Simulation summary

r²SCAN+rVV10 run on amorphous 56.5HfO2-34.8BaO-8.7Al2O3 (mol%) (remark: a learned potential made the glass) finished: Cahill-Pohl minimum thermal conductivity at 300 K = 0.72 W/(m K), Cahill-Pohl minimum thermal conductivity at high temperature = 0.78 W/(m K), longitudinal speed of sound = 4.19 km/s, transverse speed of sound = 2.23 km/s
r²SCAN+rVV10 run on amorphous Ge28Te48Se24 (remark: a learned potential made the glass; its conductivities tend to be high) finished: Cahill-Pohl minimum thermal conductivity at 300 K = 0.25 W/(m K), Cahill-Pohl minimum thermal conductivity at high temperature = 0.25 W/(m K), longitudinal speed of sound = 2.25 km/s, transverse speed of sound = 1.21 km/s
r²SCAN+rVV10 run on amorphous 80.7HfO2-9.1Al2O3-4.5Ta2O5-5.7ZrO2 (mol%) (remark: a learned potential made the glass) finished: Cahill-Pohl minimum thermal conductivity at 300 K = 0.95 W/(m K), Cahill-Pohl minimum thermal conductivity at high temperature = 1.1 W/(m K), longitudinal speed of sound = 4.84 km/s, transverse speed of sound = 2.59 km/s
r²SCAN+rVV10 run on amorphous 30.3La2O3-48.5TiO2-21.2Ta2O5 (mol%) (remark: a learned potential made the glass) finished: Cahill-Pohl minimum thermal conductivity at 300 K = 0.82 W/(m K), Cahill-Pohl minimum thermal conductivity at high temperature = 0.90 W/(m K), longitudinal speed of sound = 4.73 km/s, transverse speed of sound = 2.34 km/s